Simulation summary

Compound  Symmetry  Case  Theory  Remark  Result
PdTiGe  P31m, no. 157  substitutional Ru impurity at the Pd site (Ru_Pd), 1 out of 9  r²SCAN  doubtful: the average over energy may be far from the value at the Fermi level itself, and can even change the other way  DOS within ~0.4 eV of E_F 0.597 states/eV per atom
hcp Co  P63/mmc  Ge substituting for Co, 1 in 36  MGGAC  -  DOS within ~0.4 eV of E_F 0.851 states/eV per atom; spin polarization ratio near the Fermi energy -68.29 %; highest spin moment of any atom 1.870 μB
Ba2Pt3AgSn4  P-4m2  neutral Sn vacancy (site 3 of 3), 30-atom cell  HSE  -  DOS within ~0.4 eV of E_F 0.406 states/eV per atom
ZrCo6Si4  P-6m2, no. 187  -  HSE12s  -  DOS within ~0.4 eV of E_F 0.226 states/eV per atom